Calculated properties

HSE06//r2SCAN+rVV10 gives a rearranged form of hydroxylated hexagonal La2O3(0001), with OH, after replacing 10.0 OH per nm² by Br (1.20 nm² cell) (remark: a rebuilt layer, which a real surface needn't reach) a highest occupied level of the slab's upper half (relative to vacuum) of -7.76 eV and a lowest unoccupied level of the slab's upper half (relative to vacuum) of -2.76 eV. PBEsol gives the exchange of a solute Pt atom with a neighboring Cu vacancy in Cu in Fm-3m, No. 225 (hop length 2.53 Å, hop vector (0, 0.5, 0.5) in units of the lattice vectors a, b, c) (remark: not checked against measurements) an energy barrier of 1.14 eV. B2GP-PLYP-D3(BJ)//ωB97X-D3(BJ) predicts that the gas-phase dissociative electron attachment e⁻ + SiOF(OH) → SiF(OH) + O⁻ (remark: not checked against measurements) has a thermochemical threshold energy at 0 K of 4.10 eV. PBE0-D3(BJ)//ωB97X-D3(BJ) gives the gas-phase dissociation Si(nPr)(OMe)3 → Si(nPr)(OMe)2 + OCH3 (remark: not checked against measurements) a bond dissociation energy at 0 K of 4.93 eV. ωB97M-V/SMD//B3LYP-D4 gives acidic Si–O hydrolysis (cluster: Si(OSiH3)3-OSiH3, model for: SiO2, etchant: aq. H3O⁺) (explicit solvation by 3 further H2O, 1 mol dm⁻³ etchant, associative mechanism as an alternative to the lowest route found) (remark: this method missed its lab check; probably too high, as the hydronium must stay beside the bond) a Gibbs energy barrier at 25 °C (largest rise from the reactants or any minimum reached first) of 100.8 kJ/mol. PBE0-D3(BJ) predicts that the gas-phase reaction WCl5(NHtBu) → WCl5 + NHtBu (remark: not checked against measurements; spin-orbit coupling is treated only roughly) has a bond dissociation enthalpy at 298 K of 203.5 kJ/mol and a reaction entropy at 298 K and 1 bar of 190 J/(mol K). r2SCAN ΔSCF on r2SCAN+rVV10 geometries predicts that an O atom (in C5H8O2; bonded to C, and to Si of the surface; accepting an H bond from O) of reacted acetylacetone (enol) (inserted into a surface Si-Si bond) on (OH + H)/Si(100)-(2×1) (one pair per dimer, all OH on one side of the row) (surface coverage 0.85 nm⁻²) (remark: not checked against measurements; other products may be lower) has a core-level O 1s binding-energy shift (relative to O bonded to C in gaseous Hacac) of -0.86 eV, an initial-state part of the O 1s shift (relative to O bonded to C in gaseous Hacac) of 0.94 eV and a final-state (screening) part of the O 1s shift (relative to O bonded to C in gaseous Hacac) of -1.80 eV. LDA gives polar orthorhombic (Pca21) ZrO2 with Gd on 6.25% of the cation sites and compensating vacancies on 1.56% of the O sites ((111) film at 0% biaxial strain, one quasi-random Zr30Gd2O63 cell) (remark: not checked against measurements) a lattice constant a of 5.211 Å, a lattice constant b of 5.042 Å and a lattice constant c of 5.085 Å. r²SCAN predicts that an O atom (bonded to 2 In and 1 Zn at 1.94 to 2.19 Å) in a-InGaZnO4 at a low density of 5.24 g/cm³ (non-defective cell, melt-quench realization 8) (remark: such values missed their lab check; a learned potential made the glass) has a quadrupole coupling C_Q of ¹⁷O of 5.28 MHz and a field-gradient asymmetry η of 0.70. r²SCAN predicts that an O atom (bonded to 2 In and 1 Ga; to 2 In and 2 Ga without the defect; 2.84 Å from the defect) at an O vacancy holding two H (charge 0; as two H on metals; the missing O was bonded to 1 In and 2 Ga; nearest metals Ga at 1.9 Å, In at 2.4 Å, In at 3.1 Å, Ga at 3.3 Å and Ga at 3.4 Å) in amorphous indium-gallium oxide (1:2 In:Ga) (remark: not checked against measurements; a learned potential made the glass; includes a lasting rearrangement of the glass; with the core hole its sign may differ) has an initial-state O 1s binding-energy shift (relative to its element's mean in the defect-free film) of -0.25 eV and an initial-state O 1s binding-energy shift (relative to the same atom without the defect) of -0.26 eV. r²SCAN predicts that Ta on Si's site in Si2ON2 in Cmc21 (remark: this charge state isn't settled) has a distance from the Ta atom to its nearest neighbour, O (charge -4) of 1.90 Å and a displacement of the Ta atom from the lattice site (charge -4) of 0.84 Å. transition-state theory on r2SCAN+rVV10 predicts that the reaction O-H* + MoO2Br2 → O-MoOBr2(OH)* on a-MoO3 surface (4.1 OH nm⁻²) representing the native oxide of molybdenum (cell footprint 1.46 nm², gas pressure set to 10 Pa) (remark: this method missed its lab check on sticking probabilities; an upper limit; from a constrained structure, not a true saddle; one patch of a glass that a learned potential made; with estimated vibrations) has a log10 of the prefactor of the reaction from the adsorbed state in s⁻¹ (250 °C) of 12.8 and a log10 of the rate constant of the reaction from the adsorbed state in s⁻¹ (250 °C) of 7.6. HSE06 predicts that a regular Al-O bond near the interface of orthorhombic Hf0.5Zr0.5O2(100) on amorphous Al2O3 (1.1 Å into the amorphous Al2O3 from interface 1, total charge 0, reaction: Al-O + H2 → Al-H + H-O) (remark: one path at one site in one model; not checked against measurements) has a forward barrier of 0.59 eV, a reverse barrier of 0.45 eV and a reaction energy (final less initial state) of 0.14 eV. r2SCAN+rVV10 gives polar orthorhombic (Pca21) Hf0.5Zr0.5O2 with Y on 6.25% of the cation sites and compensating vacancies on 1.56% of the O sites ((001) film at 0% biaxial strain, one quasi-random Hf15Zr15Y2O63 cell, single domain, axis 1 the long one and 3 along the polarization as counted from fluorite) (remark: not checked against measurements) an elastic constant C44 of 87 GPa, an elastic constant C55 of 83 GPa and an elastic constant C66 of 118 GPa. r2SCAN+rVV10 predicts that AlN with 18.8% cation-site Hf doping compensated by 6.25% cation-site vacancies in the layered-hexagonal (h-BN-type) phase, layers held planar (fully relaxed, single Al36Hf9N48 SQS) has an effective coordination number of Al of 4.4, a mean bond length of Al of 1.949 Å, an effective coordination number of Hf of 4.8, a mean bond length of Hf of 2.079 Å, an effective coordination number of N of 4.2 and a mean bond length of N of 1.973 Å. r2SCAN+rVV10 with HSE06 band edges predicts that the hydrogen interstitial (H_i) in 1T-HfS2 has a highest stable charge of 1 e and a lowest stable charge of -1 e.